Calculated properties

PBEsol run on InAl3O6 (Cm), +1.6% biaxial strain parallel to (001) finished: hole mass (harmonic mean over directions) = 1.426 m_e, energy relative to the unstrained cell = 2.184 meV/atom, mean in-plane stress, positive in tension = 2.320 GPa
RPBE run on TiSeTe (P-3m1), cell parameters taken from MoSeTe finished: calculated band gap = 0.00 eV